According to r2SCAN, rhombohedral Cd6S3Se2Te (R3m) has a lowest optical phonon at the zone centre (negative if imaginary) of 19.96 cm⁻¹, a mean lattice thermal conductivity at 300 K of 4.065 W/(m K), a lattice thermal conductivity across the c axis at 300 K of 4.547 W/(m K), a lattice thermal conductivity along the c axis at 300 K of 3.101 W/(m K) and a mean lattice thermal conductivity at 300 K with a single isotope of each element of 4.144 W/(m K).
At the HSE06 level, trigonal CdCsKS2 (P3m1) shows a theoretical smallest direct gap of 1.734 eV.
According to HSE06, monoclinic Se3Y2 (C2/m) (biaxially strained by +3% in the (001) plane, cell otherwise fixed) has a theoretical smallest direct gap of 2.564 eV, an energy relative to the unstrained cell of 16.30 meV/atom and a mean in-plane stress, positive in tension of 2.812 GPa.
According to PBEsol+DMFT, orthorhombic MgRuSn (Pmmm) has a largest lasting moment of a d shell in the paramagnet of 0.057 μB, a largest instantaneous moment of a d shell of 1.356 μB and a mass enhancement of the quasiparticles of 1.119.
At the WC level, monoclinic AgCu2Ni (P2/m) shows a density of states within about 0.2 eV of the Fermi level of 0.544 states/eV per atom and a mean Fermi velocity of 4.758 10⁵ m/s.
At the PET-MAD-S 1.6 (machine-learned potential) level, tetragonal C3NTi4 (P4/mmm) (remark: without LO-TO splitting) shows a highest zone-center phonon frequency of 623 cm⁻¹.
According to PBEsol, Zn2Si (Fm-3m) has a lowest optical phonon at the zone centre (negative if imaginary) of 138.4 cm⁻¹.
At the PBEsol level, MgO (+0.8% [110] uniaxial strain) shows an energy relative to the unstrained cell of 0.563 meV/atom and a uniaxial stress, positive in tension of 2.393 GPa.